According to r2SCAN+rVV10, an antiparallel bilayer of CdI2-type ZnBr2 on SnSe2 in AbC BaC stacking (sites lettered from the bottom, anions in capitals, strained to a common lattice) (remark: not checked against measurements; rough, as the fitted sliding curve is poor) has an interlayer shear mode of rigid layers of 13.4 cm-1.
According to rev-vdW-DF2, an ordered monolayer of the phosphonic acid C7H9O3P (R-PO(OH)2 → RPO3H* + H*, R = benzyl, H* on a surface anion) on bare GaN(10-10) surface (packing density 3.04 molecules/nm², 1 per supercell) (remark: not checked against measurements; protons moved, so the layer isn't quite the equation's product) has a reaction energy per molecule (from the uncoated surface and the gas, negative if favourable) of -5.54 eV and a reaction energy per area (from the uncoated surface and the gas, negative if favourable) of -16.9 eV/nm².
At the r2SCAN+rVV10 level, wurtzite AlN with Zr on 6.25% of the cation sites and compensating vacancies on 2.08% of the cation sites ((0001) film at -2% biaxial strain, one quasi-random Al44Zr3N48 cell, lowest unconstrained path found for polarization reversal in 48 formula units) shows a volume per cation site (at the transition state) of 21.21 Å³, a c/a ratio (at the transition state) of 1.667 and a theoretical band gap (at the transition state) of 3.0 eV.
At the rev-vdW-DF2 level, the outward H diffusion step at the Ti5Si3(0001) surface terminated by Si and Ti (hydrogen at 2.1 atoms per nm², moving from its lowest energy minimum at depths of 2.15 to 4.3 Å to its lowest at depths up to 2.15 Å) (remark: not checked against measurements) shows an overall barrier (without zero-point energy) of 0.40 eV, a zero-point correction to the barrier of 0.06 eV and a rate prefactor (300 °C) of 6.9e+12 s⁻¹.
At the DFT (r2SCAN) level, an O atom (bonded to 2 Ga and 1 Zn; 2.76 Å from the defect) at an O vacancy (charge +2; the missing O was bonded to 1 Ga and 3 Zn; nearest metals Ga at 1.8 Å, Zn at 2.2 Å, Zn at 2.3 Å, Zn at 2.3 Å and Zn at 3.1 Å) in amorphous GaZnO_x (Ga/Zn = 1/2) (remark: not checked against measurements; a learned potential made the glass; without the cell's charged background, about 0.2 eV higher per unit of positive charge; with the core hole its sign may differ) shows an initial-state O 1s binding-energy shift (relative to its element's mean in the defect-free film) of 0.47 eV and an initial-state O 1s binding-energy shift (relative to the same atom without the defect) of 0.29 eV.
At the r2SCAN+rVV10 level, the etch step *InF + HF(g) → *InF-F + H (on 1 As) (HF splitting its H-F bond; once the site has reacted with 1 HF) on bare In0.5Ga0.5As(110) (1.46 nm² cell) (remark: its k-points omit Γ, so the gap may be too wide; the alloy is an ordered stand-in) shows a highest occupied level of the slab (before the step, relative to vacuum) of -5.64 eV and a lowest unoccupied level of the slab (before the step, relative to vacuum) of -3.98 eV.
According to DFT (r2SCAN), Ar bound to the O vacancy in iridium oxide (IrO2) (No. 136) (Ar coordination: 3 Ir + 6 O) has a shortest Ar-Ir distance of 2.19 Å, a shortest Ar-O distance of 2.61 Å and a distance of Ar from the nearest ideal O site (a vacated one) of 0.42 Å.
At the HSE06 ΔSCF on r2SCAN+rVV10 geometries level, an N atom (bonded to 2 C and Hf, and to Ga of the surface) of intact adsorbed Hf(NEtMe)4 on a-InGaZnO4 (6.9 OH/nm²) (coverage = 0.43/nm2) (remark: not checked against measurements; one small patch, and a learned potential made the glass; the surface is metastable, as it has a lower form; at best metastable, as a reacted form is lower) shows a core-level N 1s binding-energy shift (relative to N bonded to 2 C and Hf in gaseous Hf(NEtMe)4) of 0.59 eV.
According to rev-vdW-DF2//r2SCAN+rVV10, the reaction O-AlMe2* + MeOH → O-AlMe(OMe)* + CH4 (co-reactant's ligand exchange; following O-H* + AlMe3 → O-AlMe2* + CH4; the grafted Al is bonded to one O and one OH of the surface) on (101)-oriented alpha-cristobalite SiO2 with a silanol number of 4.9 OH/nm2 (all single silanols) (computational cell spanning 1.63 nm^2) (remark: not checked against measurements) has an adsorption energy before reaction (negative if bound) of -0.98 eV, a reaction energy (from the separated reactants to the separated products) of -1.05 eV, a reaction energy (from the separated reactants to the separated products, at the best site found) of -1.90 eV, a reaction energy (from the separated reactants to the adsorbed products, before desorption) of -1.29 eV and a desorption energy of the gaseous product of 0.23 eV.
At the r2SCAN+rVV10//rev-vdW-DF2 level, MoO2Br2* dissociation to MoOBr2* + O* on Al/Mo(110) with 14.3 Al atoms/nm² (periodic surface cell of 1.12 square nanometres) (remark: the same calculation in rev-vdW-DF2 missed its lab check on clean surfaces' barriers; an adsorbed state may be short-lived; it may split as it lands; the barrier may be far too high, as the top wasn't joined to the reactant; no saddle, as the path falls straight to the products) shows an energy of the proposed path's top above the adsorbed reactant of 0.87 eV.
At the hybrid DFT (HSE06) level, As on Si's site next to Te on Si's site in diamond cubic Si (Fd-3m) (in its lowest form at each charge) (remark: the pair may not be bound) shows a lowest principal value of the elastic dipole (positive if it expands the crystal) (charge +2, Fermi level at the valence band top) of 7.9 eV, a middle principal value of the elastic dipole (positive if it expands the crystal) (charge +2, Fermi level at the valence band top) of 7.9 eV and a highest principal value of the elastic dipole (positive if it expands the crystal) (charge +2, Fermi level at the valence band top) of 16.0 eV.
According to hybrid DFT (HSE06), Mo on Ge's site in rutile GeO2 (P42/mnm) (remark: less sure for a partly filled d or f shell; a charge may not be stable; the host's gap may be too narrow) has a transition level below conduction band (0/-1) of 0.07 eV.
According to transition-state theory on RPBE//r2SCAN+rVV10, the reaction O-AlMe(OiPr)* + H2O → O-Al(OH)(OiPr)* + CH4 (co-reactant's ligand exchange; following O-H* + AlMe2(OiPr) → O-AlMe(OiPr)* + CH4; the grafted Al is bonded to two O and one OH of the surface) on hydroxylated monoclinic ZrO2(001) surface bearing 7.5 bridging OH per nm² (computational cell spanning 1.07 nm^2) (remark: r2SCAN+rVV10 missed its lab check on barriers) has a log10 of the rate of crossing the barrier in s⁻¹ (from the gas at 1 Torr, per free site, 200 °C) of -5.1, a log10 of the rate of crossing the barrier in s⁻¹ (from the gas at 1 Torr, per free site, 300 °C) of -4.0, a log10 of the rate of crossing the barrier in s⁻¹ (from the gas at 1 Torr, per free site, 400 °C) of -3.2, a log10 of the rate constant of crossing the barrier in s⁻¹ (from the adsorbed state, 100 °C) of 1.9 and a log10 of the rate constant of crossing the barrier in s⁻¹ (from the adsorbed state, 200 °C) of 4.1.
At the RPBE on rescaled r2SCAN geometries level, a freestanding [0001]-oriented nanowire, 0.43 nm in diameter, of tungsten carbide (WC) (No. 187) (W2C2 per period, 4 atoms in total) (remark: partly reconstructed from the ideal cut; a lower magnetic state may have been missed; another spin state competes) shows a density of states at the Fermi level of 0.690 states/(eV atom).
At the PBEsol ΔSCF on r2SCAN+rVV10 geometries level, a surface Hf atom (bonded to 6 O, and to Cl of the adsorbate; 3.3 Å below the adsorbate-free surface's top heavy atom) beside intact adsorbed GaCl3 on a-HfO2 (6.7 OH/nm²) (coverage = 0.84/nm2) (remark: its lab check passed, but had no case like this; one small patch, and a learned potential made the glass; its calibration, in a metal, may not carry over; a bond of the surface opens; less sure for a transition metal in a compound) shows a core-level Hf 4f7/2 binding energy (from the vacuum level of the adsorbate-free surface, calibrated to one measured line) of 20.47 eV.
At the PBEsol on HSE06 geometries level, Sn on C's site next to a vacancy of C in C (Fd-3m) (charge +1, spin 1/2, about C2h symmetry, nucleus: C with 3 C at 1.51 to 1.52 Å and 1 Sn at 2.10 Å, 2.85 Å from the atom with the most spin, mean of 4 alike) (remark: not a gapped ground state in this method) shows an isotropic ¹³C hyperfine coupling a of 18.8 MHz, an axial ¹³C hyperfine coupling b (A∥ = a + 2b) of 8.98 MHz and a net spin on the atom (in its Voronoi cell) of 0.075 electrons.
According to DFT (r2SCAN), an O atom (bonded to 1 In and 3 Zn; 3.23 Å from the defect) at an O vacancy with one H 4.0 Å away (charge -1; as H on metal; the missing O was bonded to 2 In and 2 Zn; the metals nearest to the vacant site are In at 1.3 Å, In at 1.7 Å, In at 2.8 Å, Zn at 3.8 Å and Ga at 3.8 Å) in a-InGaZnO (In:Ga:Zn = 3:1:2) (remark: such values missed their lab check; a learned potential made the glass; metals trap two of the electrons, and in HSE06 such forms are almost never as stable as charge +1) has a quadrupole coupling C_Q of ¹⁷O of -2.54 MHz and a field-gradient asymmetry η of 0.89.
According to r2SCAN-D4/SMD//B3LYP-D4, NH4⁺-assisted Si–N cleavage by aqueous HF2⁻ in the Si(CH3)(NH2)2-NHSiH3 model of SiCN (microsolvated by 3 additional H2O, c(preassociated etchant) = 1 mol/L, competing associative path, not the lowest path found) (remark: this method missed its lab check; ωB97M-V's Si-N barriers are far below those from measured etch rates) has a Gibbs energy barrier at 25 °C (largest rise from the reactants or any minimum reached first) of 47.3 kJ/mol.
According to r2SCAN+rVV10 on r2SCAN geometries, interstitial Ag in amorphous Si3N4 (+1 charge state, average over supercells) (remark: not checked against measurements; a learned potential made the glass; a lower path may be missing; the guest binds to a flaw of the glass in some cells) has a barrier to migrate 10 Å from its lowest site of 3.62 eV.
At the ωB97M-V/C-PCM//B3LYP-D4 level, the aqueous cleavage of the Ga-N bond of Ga(OH)F(H2O)-NHGa(OH)2(H2O) (a cluster model of GaN) by HF (3 further explicit waters, etchant at 1 mol/L, a path on which the metal first binds the new group) (remark: this method missed its lab check; includes the metal's uptake of water; the metal may hold too few waters; forms with a further bridge, which can be much lower, were left out) shows a Gibbs energy of the reactant complex relative to the separated reactants (25 °C) of -4.6 kJ/mol, a Gibbs energy of the first transition state relative to the separated reactants (Ga-F forms, 25 °C) of 2.0 kJ/mol, a Gibbs energy of the intermediate relative to the separated reactants (with the bond whole and a new group other than water on the metal, 25 °C) of -39.9 kJ/mol, a Gibbs energy of the second transition state relative to the separated reactants (Ga-N breaks, 25 °C) of 24.1 kJ/mol and a Gibbs energy of the product complex relative to the separated reactants (25 °C) of -37.2 kJ/mol.
At the DFT (r2SCAN) level, interstitial C at the coincidence interface of Si-terminated CoSi2(111) with N-terminated WC-type TaN(0001) (one solute atom per 0.86 nm², matched at 7:12 surface cells, rotated by 10.9°, TaN strained by -2.2% and -2.2%) (remark: not checked against measurements; an idealized interface, with no sites tried inside the TaN; it's nearly two separate defects in one place; a lower structure may exist; the clean interface may be only metastable; a lower, rearranged form isn't counted; the conductor would break within itself first; the fracture surfaces are metastable) shows a free-surface segregation energy from its most stable form, which pushes one Co off its site into an interstice, in bulk CoSi2 (negative if bound) (solute on the CoSi2 fracture surface) of -1.10 eV.
At the rev-vdW-DF2 level, the band of the rock of CH3 bonded to Mg and Si (mixed with the rock of CH3 bonded to Si; the lower in wavenumber of 2 such; 2 modes per cell) at the reacting site after the step SiMe3(NMe2) → SiMe3* + NMe2* on bare MgO(100) surface (slab model with a cell area of 1.4 nm²) (remark: not checked against measurements; the product may have lower forms) shows an infrared intensity (per cell, field normal to the surface) of 0.4 km/mol.
At the RPBE level, a single Na adatom on Rh(110) (remark: the same calculation in r2SCAN+rVV10 missed its lab check on metal adatoms) shows an adsorption energy from the free atom (negative if bound) of -2.117 eV.
At the ωB97M-V/SMD//B3LYP-D4 level, the fourth intermediate in the aqueous cleavage of the Si-N bond of Si(NH2)F2-NHSiH3 (a cluster model of silicon nitride) by H3PO4 with H3O⁺ (3 further explicit waters, etchant at 1 mol/L, its parts already together, associative path; at this point: adduct) shows a Si-N Wiberg bond order (bond to the leaving group) of 0.46, an intrinsic atomic orbital charge on the central Si of 1.89 e and an intrinsic atomic orbital charge on the leaving N of -0.92 e.
At the DFT (r2SCAN) level, an O atom (bonded to 2 In and 2 Zn at 1.94 to 2.17 Å) in amorphous InZnO_x (In/Zn = 1/5) (defect-free, melt-quenched sample 4) (remark: such values missed their lab check; a learned potential made the glass) shows a quadrupole coupling C_Q of ¹⁷O of -1.10 MHz and a field-gradient asymmetry η of 0.82.
According to transition-state theory on rev-vdW-DF2 with r2SCAN+rVV10's prefactor, a single zirconium adatom on a bare AlN(10-10) surface (remark: the same calculation in r2SCAN+rVV10 missed its lab check on barriers) has a rate per path of hopping in the second easiest direction (25 °C) of 2.3e-40 s⁻¹, a rate per path of hopping in the second easiest direction (100 °C) of 9.8e-30 s⁻¹, a rate per path of hopping in the second easiest direction (250 °C) of 1.3e-17 s⁻¹ and a rate per path of hopping in the second easiest direction (400 °C) of 6.6e-11 s⁻¹.
At the DFT (LDA) level, oxygen-deficient Mg-doped rutile TiO2 (1 Ti-site Mg and 1 O vacancy in 8 f.u.) (SnO2-clamped (110) epitaxial film, most stable arrangement identified, space group P1, ideal rutile axis convention with a ≤ b) (remark: not checked against measurements; for one orientation of the dopants; the film keeps a shear from its dopants' order) shows a lattice constant a of 4.543 Å, a lattice constant b of 4.565 Å and a lattice constant c of 3.192 Å.
At the rev-vdW-DF2 level, the band of the rock of CH3 bonded to three Ru (the higher in wavenumber of 2 such; one mode per cell) at the reacting site after the step InMe3 → InMe2* + Me* on bare Ru(0001) surface (slab model with a cell area of 1.0 nm²) (remark: such values missed their lab check in r2SCAN+rVV10; the product may have lower forms) shows a harmonic wavenumber of 460 cm-1.
At the r2SCAN+rVV10 level, the reaction Se-Se + HCl → Se-Cl + H-Se of one molecule with one Se-Se bond in amorphous GeSe2 (at one 2.34 Å bond picked for a low transition state and for a low product, with the attacked Se bonded to 1 Se and 1 Ge, and the leaving Se to 1 Se and 1 Ge at an angle of 101° to the bond, at the transition state) (remark: a learned potential made the glass; other bonds change too; the highest of 2 saddles; the attacked bond doesn't fully break) shows an imaginary wavenumber with the rest of the glass held still of 733 cm-1, a distance from the attacked Se to the leaving Se of 2.88 Å, a distance from the attacked Se to the molecule's Cl of 2.32 Å, a distance from the molecule's Cl to the transferred H of 3.55 Å and a distance from the leaving Se to the transferred H of 2.01 Å.
At the HSE06 on r2SCAN geometries level, an O atom (bonded to 3 In and 1 Ga at 1.86 to 2.41 Å) in a-InGaZnO (In:Ga:Zn = 10:1:1) (defect-free, melt-quenched sample 5) (remark: such values missed their lab check; a learned potential made the glass) shows a quadrupole coupling C_Q of ¹⁷O of 4.01 MHz.
At the DFT (r2SCAN) level, anatase TiO2:Cl (I41/amd) with Cl_O on 3.12% of O sites, 1.8×10²¹ cm⁻³ (neutral dopant array, unrelaxed cell (undoped r2SCAN lattice), site symmetry m, SOC off) (remark: not checked against measurements) shows a shift of the valence band edge on doping (aligned at the host's cores) of -0.100 eV, a spectral weight kept by the valence band edge of 79 %, a share of the valence band edge on Cl of 1.8 %, a shift of the conduction band edge on doping (aligned at the host's cores) of 0.099 eV, a spectral weight kept by the conduction band edge of 88 % and a share of the conduction band edge on Cl of 0.1 %.
According to hybrid DFT (HSE06), the (Hf(Al)–V(O)) defect complex in theta-Al2O3 (charge 0, spin 1/2, on the Al site with 6 O at a mean 1.93 Å and the O site with 3 Al at a mean 1.79 Å, about Cs symmetry, nucleus: O with 3 Al at 1.74 to 1.87 Å, 3.34 Å from the atom with the most spin, mean of 2 alike) has an isotropic ¹⁷O hyperfine coupling a of -37.7 MHz, an axial ¹⁷O hyperfine coupling b (A∥ = a + 2b) of -4.14 MHz, a quadrupole coupling eQVzz/h of ¹⁷O of 3.97 MHz, a field-gradient asymmetry η of 0.31, a net spin on the atom (in its Voronoi cell) of 0.034 electrons and a net s spin on the atom (in its PAW sphere) of 0.004 electrons.